We ran PBEsol ΔSCF on HSE06 geometries on an O atom (bonded to 1 Al at 1.78 Å and 2 Ga at 1.85 to 2.26 Å; 2.3 Å from the defect's centre; 0.2 Å into the amorphous Al2O3 from the interface) at a Ga dangling bond (backed by two As and one O) (charge -1; 0.2 Å into the GaAs from the interface) in a stack of Ga-terminated GaAs(001)/Al2O3 heterostructure (remark: atoms' shifts narrowly missed their lab check; one small model of the interface; includes a wider rearrangement of the stack) and found that its core-level shift (CLS) of O 1s from its mean binding energy inside the pristine (defect-free) amorphous Al2O3 is -1.78 eV, its O 1s initial-state shift with respect to the average binding energy in the interior of the amorphous Al2O3 without the defect is -0.47 eV and its O 1s final-state shift, referenced to the mean peak position in the interior of the pristine amorphous Al2O3 is -1.31 eV. We ran r2SCAN ΔSCF on r2SCAN+rVV10 geometries on an O atom (in CH3O3S; bonded to S; one of 2 alike) of the adsorbed product of the step OH* + MeSO3H → O3SMe* + H2O on amorphous SiO2 with 4.1 OH per nm² (coverage 0.69 per nm²) (remark: not checked against measurements; one small patch, and a learned potential made the glass; the surface is metastable, as it has a lower form; the product may have lower forms) and found that its O 1s binding energy shift relative to O bonded to S in gas-phase methanesulfonic acid is -0.21 eV. We ran PBEsol ΔSCF on r2SCAN geometries on the complex formed by a N interstitial and a Nb atom occupying a Hf lattice site (N_i–Nb_Hf) in monoclinic hafnium dioxide (charge +2, atom: O with 1 N at 1.44 Å, 2 Hf at 2.16 to 2.41 Å and 1 Nb at 2.19 Å, 1.4 Å from the defect) (remark: such values missed their lab check) and found that its O 1s XPS chemical shift vs. the equivalent site in the defect-free crystal is 2.81 eV and its ΔEB(O 1s) relative to the perfect-crystal O site average is 2.58 eV. We ran PBEsol ΔSCF on HSE06 geometries on an O atom (bonded to 3 Al at 1.79 to 1.82 Å; 4.4 Å from the defect's centre; 0.8 Å into the amorphous Al2O3 from the interface) at an O vacancy (charge 0; 5.1 Å into the amorphous Al2O3 from the interface) in a stack of bilayer of a-Al2O3 on top of a-InGaZnO4 (remark: atoms' shifts narrowly missed their lab check; one small model of the interface) and found that its core-level shift (CLS) of O 1s from its mean binding energy inside the pristine (defect-free) amorphous Al2O3 is 0.08 eV, its O 1s initial-state shift with respect to the average binding energy in the interior of the amorphous Al2O3 without the defect is 0.19 eV and its O 1s final-state shift, referenced to the mean peak position in the interior of the pristine amorphous Al2O3 is -0.11 eV. We ran LAK ΔSCF on r2SCAN geometries on an O atom (neighbours Ga at 1.96 Å (which has 4 O), Ga at 1.97 Å (4 O), In at 2.18 Å (5 O), In at 2.38 Å (6 O); 2.25 Å from the defect) at an O vacancy (charge +2; the missing O was bonded to 1 In and 2 Ga; nearest metals Ga at 2.1 Å, In at 2.3 Å, Ga at 3.1 Å, Ga at 3.5 Å and In at 3.6 Å) in amorphous InGaO_x (In/Ga = 1/5) (remark: not checked against measurements; a learned potential made the glass; without the cell's charged background, about 0.2 eV higher per unit of positive charge) and found that its O 1s chemical shift in binding energy, referenced to the average of all O sites in the defect-free film is 1.10 eV. We ran PBEsol ΔSCF on r2SCAN geometries on the complex formed by a F interstitial and a Ga atom occupying a Zr lattice site (F_i–Ga_Zr) in baddeleyite (zirconium oxide) (charge -2, on the O site with 3 Zr at 2.05 to 2.16 Å, atom: O with 1 Ga at 1.91 Å, 2 Zr at 2.07 to 2.08 Å and 1 F at 2.38 Å, 1.9 Å from the defect) (remark: such values missed their lab check) and found that its O 1s XPS chemical shift vs. the equivalent site in the defect-free crystal is -0.33 eV and its ΔEB(O 1s) relative to the perfect-crystal O site average is -0.55 eV. When an O atom (bonded to C and Al, and to Al of the surface) of intact adsorbed AlMe2(OiPr) on bare Al(111) (coverage 0.91 per nm²) is calculated with PBEsol ΔSCF on r2SCAN+rVV10 geometries (remark: not checked against measurements), the core-level O 1s binding-energy shift (relative to O bonded to C and Al in gaseous AlMe2(OiPr), after adding the adsorbate-free surface's work function) is -0.52 eV. When an O atom (of a hydroxyl; neighbours In at 2.17 Å (which has 6 O), In at 2.20 Å (6 O); H at 0.972 Å; 0.97 Å from the defect) at interstitial H (charge -1; as a hydroxyl; nearest metals In at 2.4 Å, In at 2.6 Å, In at 2.8 Å, In at 2.8 Å and In at 3.5 Å) in amorphous In-Ga oxide (In:Ga = 3:1) is calculated with LAK ΔSCF on r2SCAN geometries (remark: a learned potential made the glass; it may ionize in a larger cell; metals trap two of the electrons, and in HSE06 such forms are almost never as stable as charge +1; includes a lasting rearrangement of the glass; without the cell's charged background, about 0.2 eV higher per unit of positive charge), the O 1s chemical shift in binding energy, referenced to the average of all O sites in the defect-free film is 1.52 eV. We ran LAK ΔSCF on r2SCAN geometries on an O atom (of a hydroxyl; neighbours Zn at 2.03 Å (which has 4 O), Zn at 2.07 Å (5 O), In at 2.35 Å (6 O); H at 0.970 Å; 0.97 Å from the defect) at interstitial H (charge +1; as a hydroxyl; nearest metals In at 2.5 Å, Zn at 2.5 Å, Zn at 2.5 Å, Ga at 2.8 Å and Zn at 3.1 Å) in am-InGaZnO4 (remark: a learned potential made the glass; without the cell's charged background, about 0.2 eV higher per unit of positive charge) and found that its O 1s chemical shift in binding energy, referenced to the average of all O sites in the defect-free film is 2.24 eV. We ran r2SCAN ΔSCF on r2SCAN+rVV10 geometries on an O atom (bonded to C, and to 2 Mo of the surface; one of 2 alike) of intact adsorbed dicobalt hexacarbonyl tert-butylacetylene on clean Mo(110) surface (adsorbed at an areal density of 0.65/nm²) (remark: not checked against measurements; partly dissociated, with a bond stretched by over 18%) and found that its ΔEB(O 1s) + Φ(adsorbate-free surface), relative to gaseous Co2(CO)6(HC≡CtBu), O bonded to C is -3.63 eV, its initial-state part of the O 1s shift (relative to O bonded to C in gaseous CCTBA, after adding the adsorbate-free surface's work function) is -0.61 eV and its final-state (screening) part of the O 1s shift (relative to O bonded to C in gaseous CCTBA, after adding the adsorbate-free surface's work function) is -3.02 eV. We ran r2SCAN ΔSCF on an O atom (neighbours Ga at 1.80 Å (which has 4 O), Ga at 1.86 Å (4 O), In at 2.22 Å (5 O)) in amorphous InGaO_x (In/Ga = 1/2) (undefected host, quenched structure no. 8) (remark: not checked against measurements; a learned potential made the glass) and found that its O 1s chemical shift in binding energy, referenced to the average of all O sites in the defect-free film is -0.20 eV. We ran HSE06 ΔSCF on r2SCAN+rVV10 geometries on an O atom (bonded to C, and to Ga of the surface) of intact adsorbed Mo(CO)6 on bare (10-10) face of GaN (adsorbed at an areal density of 1.01/nm²) (remark: not checked against measurements) and found that its ΔEB(O 1s) vs. O bonded to C in gas-phase molybdenum hexacarbonyl is -2.98 eV. When an O atom (bonded to 1 H at 0.97 Å, 1 Al at 1.80 Å and 1 Hf at 2.15 Å; bonded to the added H; 0.5 Å into the amorphous HfO2 from the interface) at an O vacancy with added H (charge +3; 1.2 Å into the amorphous HfO2 from the interface) in a stack of bilayer of a-HfO2 on top of a-Al2O3 is calculated with HSE06 ΔSCF (remark: atoms' shifts narrowly missed their lab check; one small model of the interface; includes a wider rearrangement of the stack; atoms move off their sites; the passivant doesn't stay bonded at the defect), the core-level shift (CLS) of O 1s from its mean binding energy inside the pristine (defect-free) amorphous HfO2 is 2.26 eV. When an O atom (in CO; bonded to C) of reacted Co(CO)3(NO) (split into C2CoNO3 (on Ir) and CO (on Ir)) on clean Ir(111) surface (adsorbed at an areal density of 0.98/nm²) is calculated with PBEsol ΔSCF on r2SCAN+rVV10 geometries (remark: not checked against measurements; other products may be lower), the O 1s BE shift (after adding the work function of the surface without adsorbates, reference: O attached to C in Co(CO)3(NO) vapor) is -2.32 eV. We ran r2SCAN ΔSCF on an O atom (neighbours Zn at 1.94 Å (which has 4 O), In at 2.10 Å (5 O), Zn at 2.15 Å (4 O), Zn at 2.18 Å (5 O), Zn at 2.26 Å (5 O)) in amorphous In-Zn oxide (In:Zn = 1:2) (defect-free, quenched sample 5) (remark: not checked against measurements; a learned potential made the glass) and found that its O 1s chemical shift in binding energy, referenced to the average of all O sites in the defect-free film is 0.08 eV. We ran r2SCAN ΔSCF on an O atom (neighbours Ga at 1.80 Å (which has 4 O), Ga at 1.81 Å (4 O), Zn at 1.94 Å (4 O); 2.79 Å from the defect) at an O vacancy (charge +2; the missing O was bonded to 2 Ga and 1 Zn; nearest metals Zn at 2.2 Å, Ga at 2.7 Å, Ga at 3.3 Å, Ga at 3.5 Å and Zn at 3.5 Å) in amorphous Ga-Zn oxide (Ga:Zn = 2:1) (remark: not checked against measurements; a learned potential made the glass; without the cell's charged background, about 0.2 eV higher per unit of positive charge) and found that its O 1s chemical shift in binding energy, referenced to the average of all O sites in the defect-free film is 0.39 eV.